DFT results

Within r2SCAN, Bi4Zn3Ba3 (Pnna) is found to have an E_form of -0.65 eV/atom.
Within r2SCAN+U, copper metavanadate (CuV2O6) (P-1) is found to have an energy lowering from the most stable collinear to a spiral spin structure of 0.0 meV per magnetic atom, a canting angle from collinear alignment of the spin spiral's closest spins that rotate relative to each other of 0.00 ° and a spin-spiral rotation angle per unit length of 0 ° per nm.
Within r2SCAN+rVV10, NiCoTe3 (I41/amd) is found to have a net magnetic moment μ of 0.00 μ_B/atom.
Mg4B6O13 (I-43m) was studied in HSE06, where its calculated Eg^dir equals 6.97 eV.
Within r2SCAN, SnSrGeO5 (C2/c) is found to have a net magnetic moment μ of 0.00 μ_B/atom.
Within r2SCAN+U+rVV10, Fe3O3(OH)3·H2O (P2_12_12_1) is found to have a maximum on-site magnetic moment of 3.93 μ_B, a μ_0M_s of 0.00 T and a magnetic energy difference ΔE = E_other − EFM (lowest-energy other order) of -157 meV per magnetic atom.
Within r2SCAN+rVV10, TeF2 (Pnn2) is found to have an E_form of -1.50 eV/atom.
Within r2SCAN, the (21-31) surface plane of Sr3Ba2Si7 (P-62m) is found to have a surface energy γ of 0.68 J/m^2.